{"formula": "Ba3O", "sg": "Cmme, no. 67", "xc": "r2SCAN+rVV10", "enthalpy of formation [eV atom⁻¹]": -1.38}
{"formula": "CsGdSiS4", "sg": "P212121, no. 19", "xc": "r2SCAN+rVV10", "enthalpy of formation [eV atom⁻¹]": -1.68}
{"formula": "ThCoGe", "sg": "Cmcm, no. 63", "xc": "r²SCAN", "enthalpy of formation [eV atom⁻¹]": -0.57}
{"formula": "MgAu5Zn4", "sg": "P4/mmm, no. 123", "xc": "r²SCAN", "enthalpy of formation [eV atom⁻¹]": -0.30}
{"formula": "FeIr2Zn", "sg": "P4/mmm, no. 123", "xc": "r²SCAN", "enthalpy of formation [eV atom⁻¹]": -0.23}
{"formula": "UZrRh6", "sg": "P4/mmm", "xc": "r²SCAN", "enthalpy of formation [eV atom⁻¹]": -0.76}
{"formula": "Ac2SeS2", "sg": "P-3m1, no. 164", "xc": "r2SCAN+rVV10", "enthalpy of formation [eV atom⁻¹]": -2.49}
{"formula": "CoAl2Cl8", "sg": "C2/c", "xc": "r2SCAN+U+rVV10", "enthalpy of formation [eV atom⁻¹]": -1.55}
{"formula": "Na2BaSi4", "sg": "Ima2, no. 46", "xc": "r²SCAN", "enthalpy of formation [eV atom⁻¹]": -0.24}
{"formula": "Sc4ZrNi", "sg": "P4/mmm, no. 123", "xc": "r²SCAN", "enthalpy of formation [eV atom⁻¹]": -0.11}
{"formula": "Sr2PtAu", "sg": "P4/mmm, no. 123", "xc": "r²SCAN", "enthalpy of formation [eV atom⁻¹]": -0.81}
{"formula": "AgVS2", "sg": "C2/m, no. 12", "xc": "r²SCAN", "enthalpy of formation [eV atom⁻¹]": -0.81}
{"formula": "RaTiO3", "sg": "Pm-3m, no. 221", "xc": "r²SCAN", "enthalpy of formation [eV atom⁻¹]": -3.26}
{"formula": "Ti2Mo3Si4", "sg": "P21/c, no. 14", "xc": "r²SCAN", "enthalpy of formation [eV atom⁻¹]": -0.58}
{"formula": "C8H8O", "sg": "P21/c, no. 14", "xc": "r2SCAN+rVV10", "enthalpy of formation [eV atom⁻¹]": -0.14}
{"formula": "V4Mo2Al3", "sg": "C2/m, no. 12", "xc": "r²SCAN", "enthalpy of formation [eV atom⁻¹]": -0.20}
{"formula": "RbCuCoCl5", "sg": "P1", "xc": "r2SCAN+U+rVV10", "enthalpy of formation [eV atom⁻¹]": -1.21}
{"formula": "NiTeSe2", "sg": "P1", "xc": "r²SCAN", "enthalpy of formation [eV atom⁻¹]": -0.14}
{"formula": "ZnInGa6", "sg": "P4/mmm", "xc": "r²SCAN", "enthalpy of formation [eV atom⁻¹]": 0.14}
{"formula": "ZnSc6S5", "sg": "C2/m, no. 12", "xc": "r²SCAN", "enthalpy of formation [eV atom⁻¹]": -1.81}
{"formula": "TiNb4Tc5", "sg": "P4/mmm, no. 123", "xc": "r²SCAN", "enthalpy of formation [eV atom⁻¹]": -0.47}
{"formula": "Nb2Mn3Si", "sg": "P63/mmc, no. 194", "xc": "r²SCAN", "enthalpy of formation [eV atom⁻¹]": -0.31}
{"formula": "Cs3AgPd2F9", "sg": "P-3m1, no. 164", "xc": "r²SCAN", "enthalpy of formation [eV atom⁻¹]": -2.13}
{"formula": "Sc3TiNi4", "sg": "P4/mmm, no. 123", "xc": "r²SCAN", "enthalpy of formation [eV atom⁻¹]": -0.44}